{"compound": "TiBr2F", "space_group": "Immm, #71", "method": "r2SCAN+U+rVV10", "mean atoms-in-molecules (AIM) charge on Ti [e]": 1.95, "mean atoms-in-molecules (AIM) charge on Br [e]": -0.59, "mean atoms-in-molecules (AIM) charge on F [e]": -0.76}
{"compound": "Rb2CaNiBr6", "space_group": "Fm-3m, #225", "method": "HSE06", "calculated electronic band gap [eV]": 3.45}
{"compound": "Mn3Nb(PO4)4", "space_group": "P1, #1", "method": "r2SCAN+U", "cell volume per atom [Å3/atom]": 12.3}
{"compound": "Ag2AsSe2S", "space_group": "Cmc21, #36", "method": "r2SCAN+rVV10", "absorption cross section per particle volume (C_abs/V) for a small sphere immersed in water, 400 to 700 nm [μm²/μm³]": 5.5, "absorption cross section per particle volume (C_abs/V) for a small sphere immersed in water, 700 to 1350 nm [μm²/μm³]": 8.1}
{"compound": "Y2RhCu", "space_group": "P21/m, #11", "method": "r2SCAN", "g(E_F) [per eV per atom]": 0.77}
{"compound": "CuMgF5", "space_group": "C2/c, #15", "method": "r2SCAN", "incompressibility [GPa]": 90}
{"compound": "TlZnInCl4", "space_group": "P21/m, #11", "method": "r2SCAN+rVV10", "density-of-states mass of conduction electrons [mₑ]": 0.88, "electron effective density of states (Nc) at room temperature [per cm³]": 2.1e+19, "energy separation to the next conduction band [eV]": 0.14, "hole effective mass m_h* [mₑ]": 1.6, "DOS effective mass m*_DOS (holes) [mₑ]": 3.0, "effective valence band density of states (300 K) [per cm³]": 1.3e+20}
{"compound": "NbVO4", "space_group": "P21/c, #14", "method": "r2SCAN+U", "density-of-states mass of conduction electrons [mₑ]": 11, "electron effective density of states (Nc) at room temperature [per cm³]": 9.2e+20, "energy offset of the next same-spin conduction band [eV]": 0.00, "hole effective mass m_h* [mₑ]": 14, "DOS effective mass m*_DOS (holes) [mₑ]": 13, "effective valence band density of states (300 K) [per cm³]": 1.2e+21}
{"compound": "C13H11CuN3O5S", "space_group": "P1", "method": "r2SCAN+rVV10", "B/G ratio": 2.42, "longitudinal elastic wave velocity (v_l) [km s⁻¹]": 3.31, "v_t [km s⁻¹]": 1.71, "Debye-averaged speed of sound [km s⁻¹]": 1.91, "θ_D [K]": 261, "lower limit of lattice thermal conductivity [W/mK]": 0.79}
{"compound": "Mn2Hg5", "space_group": "P4/mbm, #127", "method": "r2SCAN", "Mn 3d projected DOS at the Fermi level (states/eV per Mn atom)": 0.41, "Hg 5d projected DOS at the Fermi level (states/eV per Hg atom)": 0.010}
{"compound": "Sc3SnO", "space_group": "P4/mbm, #127", "method": "r2SCAN", "formation energy per atom [eV/atom]": -1.63}
{"compound": "TbErCF2", "space_group": "P3m1", "method": "r2SCAN shifted to the HSE06 gap", "long-wavelength refractive index": 2.49, "electronic part of the relative permittivity (ε_el)": 6.18, "589 nm refractive index": 3.22, "static electronic birefringence": 0.255, "birefringence at 589 nm": 0.992, "lowest photon energy with direct absorption coefficient α_dir ≥ 1 μm⁻¹ [eV]": 2.10}
{"compound": "YCdInS4", "space_group": "Imma", "method": "r2SCAN", "formation energy per atom [eV/atom]": -1.35}
{"compound": "Hf2ON2", "space_group": "P1, #1", "method": "r2SCAN + SOC", "r2SCAN band gap with spin-orbit coupling [eV]": 2.41}
{"compound": "Co8IrS8", "space_group": "Fm-3m, #225", "method": "r2SCAN", "average Bader volume of Co [Å³]": 10.5, "average Bader volume of Ir [Å³]": 16.2, "average Bader volume of S [Å³]": 17.0}
{"compound": "LiTl2MnF6", "space_group": "I4/mmm", "method": "r2SCAN+U", "n(Tl 6s) per atom summed over filled states": 1.9, "centroid of the occupied Tl 6s PDOS (E_VBM = 0) [eV]": -1.93, "n(Tl 6p) per atom summed over filled states": 0.5, "centroid of the occupied Tl 6p PDOS (E_VBM = 0) [eV]": -3.56, "n(Mn 3d) per atom summed over filled states": 4.8, "centroid of the occupied Mn 3d PDOS (E_VBM = 0) [eV]": -3.70}
{"compound": "La3Zn2Ge4", "space_group": "C2/m, #12", "method": "r2SCAN", "single-crystal elastic constant C44 [GPa]": 59.4, "single-crystal elastic constant C55 [GPa]": 46.1, "single-crystal elastic constant C66 [GPa]": 56.6, "single-crystal elastic constant C15 [GPa]": -14.4, "single-crystal elastic constant C25 [GPa]": 1.3, "single-crystal elastic constant C35 [GPa]": -7.5}
{"compound": "ScRhPdSb", "space_group": "F-43m, #216", "method": "r2SCAN", "calculated band-gap energy (incl. SOC) [eV]": 0.00}
{"compound": "Sr3ZrTi2O9", "space_group": "P-3m1, #164", "method": "r2SCAN", "splitting of the top two valence bands [eV]": 0.00}
{"compound": "ordered KI0.25Br0.75", "space_group": "Cmmm, #65", "method": "r2SCAN+rVV10", "mean atoms-in-molecules (AIM) charge on K [e]": 0.84, "mean atoms-in-molecules (AIM) charge on I [e]": -0.81, "mean atoms-in-molecules (AIM) charge on Br [e]": -0.84}
{"compound": "ScZrSn2", "space_group": "P2/c, #13", "method": "r2SCAN", "formation energy per atom [eV/atom]": -0.59}
{"compound": "Tl2InGaBr4", "space_group": "P2/m, #10", "method": "r2SCAN+rVV10", "calculated smallest direct gap including spin–orbit coupling (SOC) [eV]": 1.31}
{"compound": "Mg3Au", "space_group": "P63cm, #185", "method": "r2SCAN", "resistivity × MFP, worst axis [×10⁻¹⁶ Ω m²]": 20.7}
{"compound": "Ba2Sr6RhAu", "space_group": "Fm-3m, #225", "method": "r2SCAN", "unscreened plasma frequency [eV]": 2.44, "v_F,rms [×10⁵ m/s]": 4.39, "ρ_0λ product [×10⁻¹⁶ Ω m²]": 37.6, "transport spin polarization [%]": -21}